{"formula": "HfRu2FeC", "sg": "P4/mmm", "case": "neutral Ru vacancy (VRu), supercell of 30 atoms", "xc": "vdW-DF-cx", "density of states within about 0.4 eV of the Fermi energy [states/eV per atom]": 0.625, "net spin magnetic moment per cell [μ_B]": 0.001, "largest atomic spin magnetic moment [μ_B]": 0.001}